Crystal & Space group & Case & Theory & Remark & Result & experimental value \\
\hline
Ga$_5$InAsSb$_5$ & Cm, No. 8 & - & LAK & - & average electron effective mass 0.03 m₀ & - \\
PbCdNa$_2$(110) slab & F$\bar{4}$3m, No. 216 & 8.0 Å thick film & r2SCAN & - & DOS near E$_F$ (about ±0.2 eV) 0.398 states/eV per atom & - \\
InGaSeTe & P3m1 & Ge substituting for Ga (next to 1 In and 3 Te), 1 in 8 & PBE+D3(BJ) & - & unit-cell edge length a 4.062 Å; unit-cell edge length c 16.50 Å; average distance from the impurity site to the 4 nearest atoms 2.718 Å; relative variation of the volume per atom 0.406 % & - \\
Ti$_4$ZrN$_5$ & Immm, No. 71 & - & SevenNet-l3i5 (machine-learned potential) & - & volume 10.2 Å³ per atom & - \\
NiCo$_2$Ti$_3$Si$_3$(110) slab & Amm2, No. 38 & 3.5 Å thick film & PBE & doubtful: it includes the strain energy of another functional's geometry & specific surface energy 2.34 J m⁻² & - \\
MoW$_2$TaN$_4$ & Amm2, No. 38 & - & SCAN & doubtful: it includes the strain energy of another functional's geometry & formation energy from the elements -0.45 eV atom⁻¹ & - \\
Rb$_2$BrI(110) slab & P4/mmm, No. 123 & 17.7 Å thick film & PBEsol & - & average nearest-neighbour interatomic distance 3.478 Å; slab thickness between the outermost nuclei 14.56 Å; smallest interatomic separation 3.372 Å & - \\
MoWSeTe$_2$S & P3m1, No. 156 & - & LDA & doubtful: it includes the strain energy of another functional's geometry & excess enthalpy over a mechanical mixture of P3m1 WMoSeTe$_3$ and P3m1 WMoSeS$_3$ 36.20 meV per atom & - \\
InGaSe2 & P3m1 & sheet, 3 layers & r2SCAN & doubtful & ionization energy 5.55 eV & - \\
VInO$_4$ & Cmcm, No. 63 & tin-on-indium substitution, with 25% tin & PBE0 & doubtful & total spin moment per cell 0.249 μB; largest atomic spin magnetic moment 0.067 μB & - \\
Sn$_2$GeSi(11$\bar{2}$0) slab & R3m, No. 160 & H-terminated 8.6 Å slab & PBEsol & - & γ (relative to bulk and molecular H$_2$) 0.367 J m⁻² & - \\
AlGaInAs$_3$ & P6$_3$mc, No. 186 & - & PBEsol & - & volume 24.5 Å³ per atom & - \\
PdMnTe$_2$(10$\bar{1}$0) slab & P$\bar{3}$m1, No. 164 & 7.1 Å thick film & PBEsol & - & WF 4.72 eV & - \\
MoWSi$_4$ & P4/mmm, No. 123 & neutral antisite silicon on the molybdenum sublattice, 24-atom host supercell, chemical potentials taken from the elemental phases & PBE & - & ΔE$_f$ 5.30 eV & - \\
alpha-MoNa$_2$O$_4$ & - & - & PBEsol & - & computed largest energy gap near the Fermi level 4.429 eV; computed E$_{gap}$ (HOMO-LUMO) 4.429 eV & optical gap = 4.57 eV (absorption edge from [F(R)hv]^2 plot, UV-Vis diffuse reflectance) \\
Ga$_3$Ta$_2$(100) slab & P4/m, No. 83 & 15.8 Å thick film & PBEsol & - & DOS near E$_F$ (about ±0.2 eV) 0.480 states/eV per atom & - \\
MoWN$_2$(10$\bar{1}$0) slab & P$\bar{3}$m1, No. 164 & 7.3 Å thick film & PBE & - & DOS near E$_F$ (about ±0.2 eV) 0.394 states/eV per atom & - \\
BiCdO$_2$Cl & P2$_1$/m, No. 11 & - & HSE06@PBE & - & computed band gap E$_g$ 4.00 eV & - \\
MoSeTe & R3m & sheet, 2 layers & PBE+D3(BJ) & - & cleavage energy 0.64 J m⁻² & - \\
BiNaS$_2$ & Fdd2, No. 43 & - & PBE+D3(BJ) & - & formation energy from the elements -0.87 eV atom⁻¹ & - \\
In6Ga6Te2SSe9 & P31m & - & PBE+D3 & doubtful: it includes the strain energy of another functional's geometry & formation energy from the elements -0.51 eV atom⁻¹ & - \\
Ti$_7$HfN$_4$ & Amm2, No. 38 & sulfur-on-nitrogen substitution (site 1 of 3), on 1 of 8 sublattice sites & r2SCAN+rVV10 & - & ΔE$_{sub}$ 1.83 eV & - \\
AgCu$_3$Hf$_2$Sc$_2$ & I4mm, No. 107 & - & LAK & doubtful: it includes the strain energy of another functional's geometry & formation energy from the elements -0.04 eV atom⁻¹ & - \\
zinc-blende InSb(110) slab & - & 13.7 Å thick film & HSE06 & - & EA 3.62 eV & electron affinity = 4.59 eV (single crystal, (110) face, photoelectric threshold minus gap) \\